Simulation summary

Ga–As bond cleavage in Ga(OH)₂(H₂O)-AsH₂ (a cluster model of GaAs) by OH⁻ in aqueous solution, no further explicit waters, etchant at 1 mol/L, hydrolysis / ωB97M-V/SMD//B3LYP-D4 (remark: this method missed its lab check; the metal has fewer neighbors than in many solids, so may react far more easily than its film; the metal may hold too few waters; with so few waters the separated reactants lie too high, so the etchant seems too reactive; ωB97M-V's barriers on metals are below measured ones) / gas-phase electronic part of the Gibbs energy barrier at 25 °C 100.3 kJ/mol / continuum solvation part of the Gibbs energy barrier at 25 °C -9.5 kJ/mol / zero-point part of the Gibbs energy barrier at 25 °C -3.5 kJ/mol / thermal enthalpy part of the Gibbs energy barrier at 25 °C -0.7 kJ/mol / entropic (-TΔS) part of the Gibbs energy barrier at 25 °C 1.8 kJ/mol